* amorphous indium gallium zinc oxide with an atomic ratio of In:Ga:Zn = 2:1:2, In atom (bonded to 5 O; 3.23 Å from the defect) at interstitial H (charge -1; as a hydroxyl; nearest metals In at 2.6 Å, In at 2.7 Å, Ga at 2.7 Å, In at 2.8 Å and In at 3.0 Å): r²SCAN (remark: such values missed their lab check, which had only other elements; a learned potential made the glass; it may ionize in a larger cell; metals trap two of the electrons, and in HSE06 such forms are almost never as stable as charge +1; includes a lasting rearrangement of the glass) C_Q(¹¹⁵In) -209 MHz, quadrupolar asymmetry 0.69
* the aqueous cleavage of the Si-O bond of Si(OH)2-O in the ring Si(OH)2O(SiH2O)4 (a cluster model of SiO2) by HO2⁻ (keeping its O-O bond), 3 further explicit waters, etchant at 1 mol/L, associative path: ωB97M-V/SMD//B3LYP-D4 (remark: this method missed its lab check) effective activation Gibbs energy at 25 °C (maximum rise above the lowest preceding minimum, reactants included) 55.0 kJ/mol, log10 of the reaction rate per bond in 1/s from the Eyring equation at 25 °C with 1 M etchant 3.2, base-10 logarithm of the second-order rate constant per bond in L/(mol·s) from the Eyring equation at 25 °C and infinite dilution 6.8
* bond scission of adsorbed CHCCCHO that gives CHCCCO* and H* on iridium (100): RPBE//rev-vdW-DF2 (remark: not checked against measurements) reaction energy at infinite separation of the adsorbed species -0.40 eV
* α-Ga2O3 (R-3c) doped with Al on 6.25% of the Ga sites (2.6×10²¹ cm⁻³), non-SOC calculation, ordered array of neutral impurities, host at its undoped r2SCAN lattice constants: HSE06 on r2SCAN geometries (remark: not checked against measurements) doping-induced valence band edge shift (aligned at the host cores) 0.020 eV, fraction of spectral weight preserved at the valence band edge 98 %, fraction of the valence band edge state on aluminum 0.1 %, CBM energy of the doped crystal relative to the pristine CBM, after alignment at the host cores 0.079 eV, fraction of spectral weight preserved at the conduction band edge 99 %, Al character at the bottom of the conduction band 1.4 %
* amorphous In-Ga oxide (In:Ga = 1:1), O atom (bonded to 2 In and 1 Ga; 2.93 Å from the defect) at an O vacancy (charge 0; the missing O was bonded to 1 In and 2 Ga; nearest metals In at 1.3 Å, Ga at 1.6 Å, In at 3.5 Å, Ga at 3.5 Å and Ga at 3.5 Å): LAK on r2SCAN geometries (remark: such values missed their lab check; a learned potential made the glass; includes a lasting rearrangement of the glass) electric quadrupole coupling constant C_Q of the O-17 nucleus 4.69 MHz
* GaAl7N8 (Cm), Pd on Al's site, an ordered alloy, on the 2a site with 4 N neighbours at a mean 1.90 Å, in the growth that favours it most, with chemical potentials relative to the elements of -1.05 eV for Pd and -2.23 eV for Al: r2SCAN with HSE06 band edges (remark: an unsure finite-size correction; not checked against measurements) energy of formation for net charge -3 with the electron chemical potential at the VBM 16.92 eV
* w-aluminum nitride, Mn_Al defect, charge 0, spin 2, about C3v symmetry, nucleus: N with 1 Mn at 1.91 Å and 3 Al at 1.91 Å, 1.91 Å from the atom with the most spin: r2SCAN on HSE06 geometries e²Qq/h (¹⁴N) 1.79 MHz, Voronoi spin population of the atom -0.045 electrons
* CH2CCHCCH2* dissociation into CH2CCCCH2* + H* on ScSi(010) (Sc/Si termination, c < a < b setting): rev-vdW-DF2 carbon-hydrogen distance in the activated complex (bond being broken) 1.57 Å, imaginary frequency of the transition state (magnitude, rigid slab) 938 cm-1, q_Bader(ads) at the TS -2.36 e, change in forward activation energy on including zero-point energy -0.07 eV
* amorphous In-Zn oxide (In:Zn = 5:1), O atom (neighbours In at 2.14 Å (which has 5 O), In at 2.18 Å (6 O), In at 2.18 Å (6 O), In at 2.37 Å (6 O); 3.35 Å from the defect) at an O vacancy (charge +2; the missing O was bonded to 2 In and 1 Zn; nearest metals Zn at 2.1 Å, In at 2.5 Å, In at 2.5 Å, Zn at 2.6 Å and In at 3.4 Å), 1 eV broadening, energy scale calibrated to ZnO's measured peak: r2SCAN with a full core hole (remark: such values missed their lab check; a learned potential made the glass) photon energy at which the O K-edge absorption cross section first reaches 0.25 Mb 531.44 eV, centre of gravity of the oxygen K-edge X-ray absorption spectrum over 528–548 eV 538.25 eV, photon energy of the 1st of 3 absorption maxima at the oxygen K edge 533.0 eV, O K-edge XAS peak position (peak 2 of 3) 537.0 eV, O K-edge XAS peak energy E_peak (3rd of 3) 546.2 eV
* amorphous indium gallium zinc oxide with an atomic ratio of In:Ga:Zn = 3:1:2, O atom (bonded to 2 In and 1 Ga; 3.79 Å from the defect) at interstitial H (charge -1; as a hydroxyl; nearest metals Zn at 2.4 Å, Zn at 2.5 Å, Ga at 2.9 Å, Ga at 3.2 Å and In at 3.3 Å): r²SCAN (remark: such values missed their lab check; a learned potential made the glass; it may ionize in a larger cell; metals trap two of the electrons, and in HSE06 such forms are almost never as stable as charge +1; includes a lasting rearrangement of the glass) electric quadrupole coupling constant C_Q of the O-17 nucleus 3.43 MHz, quadrupolar asymmetry 0.38
* chlorinated (-111)-oriented slab of monoclinic HfO2 with 9.2 × 10¹⁴ chlorine atoms per cm², ligand transfer Cl* + Hdmae → dmae* + HCl (dmae = 2-dimethylaminoethoxide), which hands dmae to a top Hf atom (originally bonded to 4 O and 3 Cl), 1.31 nm² supercell: r2SCAN+rVV10 (remark: this method missed its lab check on barriers; a far lower form of the product probably exists; a lower path may exist; includes the strain of a crowded layer) reverse barrier from the adsorbed products 1.59 eV
* hydrogen-terminated 4H-SiC(0001) with one Si-H bond per top-layer Si atom, etch step (*C)3Si• + PF5(g) → (*C)3SiF + PF4(g) (the dangling bond taking F from PF5), cell area 0.98 nm²: r2SCAN+rVV10 (remark: not checked against measurements; on the hexagonally stacked one of this polytype's two terraces) adsorption energy ΔE_ads of the unreacted species (more negative = more strongly bound) -0.22 eV, overall reaction energy (isolated reactants to isolated products) -1.06 eV, reaction energy from separated reactants to adsorbed products -1.31 eV, desorption energy E_des of the volatile product 0.25 eV
* silicon nitride wet-etch step in which water, aided by H3PO4, cleaves the Si-N bond of the model cluster Si(NH2)3-NH2 in aqueous solution, extra explicit waters: 3, etchant: 1 M, mechanism: associative: ωB97M-V/SMD//B3LYP-D4 (remark: this method missed its lab check; ωB97M-V's Si-N barriers are far below those from measured etch rates) in vacuo electronic energy contribution to the free energy of activation at 25 °C 105.3 kJ/mol, continuum solvation contribution to ΔG‡ at 25 °C -42.2 kJ/mol, zero-point energy contribution to the Gibbs free energy of activation at 25 °C -17.3 kJ/mol, ΔH‡_thermal (25 °C, excl. ZPE) 4.2 kJ/mol, contribution of the entropy of activation to ΔG‡ at 25 °C (−TΔS‡) -11.4 kJ/mol
* a rearranged form of bare monoclinic ZrO2(001), after adsorbing 0.9 HF per nm², 1.07 nm² cell: HSE06//r2SCAN+rVV10 E_VBM − E_vac for the upper half of the slab -8.25 eV, lowest empty level of the top half of the slab, measured from vacuum -2.69 eV
* bare Ni(111) surface, ordered monolayer of the amine C6H7N (R-NH2 → RNH2*, R = phenyl), packing density 4.81 molecules/nm², 2 per supercell: r2SCAN+rVV10 on rev-vdW-DF2 geometries (remark: this kind of calculation missed its lab check; such changes were mostly too negative) work-function modification Δϕ due to the coating -2.64 eV
* Si0.5Ge0.5(100) dimer row with OH on Si and H on Ge in every dimer, alternating side to side, band of the Hf-O stretch of O bonded to Hf and Si (mixed with the motion of the slab's own bonds; one mode per cell) at the reacting site after the step O-H* + Hf(NMe2)4 → O-Hf(NMe2)3* + HNMe2, 1.2 nm² surface cell: GGA-PBEsol (remark: one random arrangement of the alloy; the product may have lower forms) average length of the stretching bonds 1.988 Å